DFT results

Formula	Space group	Case	Functional	Result
Sr4In2PN	Amm2	-2% uniaxial strain along [100]	GGA-PBE	cell parameter a 5.447 Å; unit-cell parameter b 3.949 Å; c lattice constant 22.57 Å; mass density 4.277 g cm⁻³; avg. NN distance r_NN 2.834 Å; shortest P nearest-neighbour distance 2.861 Å
Na₂CrFeF₆	C2/m, no. 12	(001) biaxial strain, ε = -2%	GGA-PBE	cell parameter a 10.16 Å; unit-cell parameter b 3.147 Å; c lattice constant 7.606 Å; mass density 3.659 g cm⁻³; avg. NN distance r_NN 2.112 Å; shortest F nearest-neighbour distance 1.969 Å
MoSSe	P-6m2, no. 187	P-6m2 ordered phase, 30% dissimilar pairs	r2SCAN+D3(BJ)	cell parameter a 3.233 Å; c lattice constant 25.33 Å; mass density 5.995 g cm⁻³; avg. NN distance r_NN 2.464 Å
HfVO₄	P4/mmm, no. 123	-	r2SCAN meta-GGA	cell parameter a 3.464 Å; c lattice constant 4.878 Å; mass density 8.323 g cm⁻³; avg. NN distance r_NN 2.099 Å